Within r2SCAN meta-GGA, Sn2CN4 [Aea2] (uniaxial strain ε = +1.2% along [001]) is found to have a volume of 19 Å³/atom.